DFT results

Stillinger-Weber (force field) predicts that CdZn2S3 (I-4m2) (-2% biaxial strain in the (001) plane) has a ΔE vs. the undeformed cell of 6.142 meV/atom and an avg. in-plane stress (+ = tension) of -2.231 GPa. DFT (PBEsol) gives Cs3Cl2Br (No. 71) ([100] axis strained by -3.6%, remaining dimensions unchanged) a ΔE vs. the undeformed cell of 4.475 meV/atom and a uniaxial stress σ (positive in tension) of -0.885 GPa. GFN1-xTB (tight binding) predicts that Ge5Si9 (Cm) (+3.6% shear strain between [001] and [010]) has a ΔE vs. the undeformed cell of 4.472 meV/atom and a shear stress of 1.735 GPa. MACE-MPA-0 (machine-learned potential) predicts that LaNiSi (No. 109) ((001) plane strained biaxially by -3%, remaining dimensions unchanged) has a ΔE vs. the undeformed cell of 20.74 meV/atom and an avg. in-plane stress (+ = tension) of -5.761 GPa. PET-OMat-S+D3(BJ) (machine-learned potential) gives Sb2SeTe2 (No. 160) (under biaxial strain of +1.6% in the (0001) plane) a ΔE vs. the undeformed cell of 2.819 meV/atom and an avg. in-plane stress (+ = tension) of 0.846 GPa. SevenNet-l3i5+D3(BJ) (machine-learned potential) gives Mg3Zn2O5 (No. 166) (strained +3.38% in shear between [1-100] and [11-20]) a ΔE vs. the undeformed cell of 3.187 meV/atom and a shear stress of 3.161 GPa. SevenNet-0 (machine-learned potential) predicts that BaTiO2S (No. 6) ([010] axis strained by -2.4%, remaining dimensions unchanged) has a ΔE vs. the undeformed cell of 5.126 meV/atom and a uniaxial stress σ (positive in tension) of -3.774 GPa. PET-MAD-S 1.6+D3(BJ) (machine-learned potential) predicts that PtS2 (P-3m1) (+1.6% uniaxial strain along [1-100]) (remark: doubtful: it relaxed to a cell whose proportions differ from the given one's by over 8%) has a ΔE vs. the undeformed cell of 2.073 meV/atom and a uniaxial stress σ (positive in tension) of 2.235 GPa. PET-MAD-S 1.6 (machine-learned potential) predicts that Y2PCl3 (P4/mmm) (+2% uniaxial strain along [110]) has a ΔE vs. the undeformed cell of 2.988 meV/atom and a uniaxial stress σ (positive in tension) of 1.755 GPa. Stillinger-Weber (force field) predicts that a nanosheet of WS2 (strained -0.5% along both in-plane axes) has a ΔE vs. the undeformed cell of 0.693 meV/atom and an average in-plane stress σ_2D (+ tensile, − compressive) of -0.797 N/m. DFT (PBEsol) gives In2Ga3AlAs6 (No. 8) (under biaxial strain of +0.5% in the (001) plane) a ΔE vs. the undeformed cell of 0.424 meV/atom and an avg. in-plane stress (+ = tension) of 0.559 GPa. MACE-MPA-0 (machine-learned potential) gives Ta10Ge5Si (No. 42) (under biaxial strain of +1.2% in the (001) plane) a ΔE vs. the undeformed cell of 5.870 meV/atom and an avg. in-plane stress (+ = tension) of 4.665 GPa.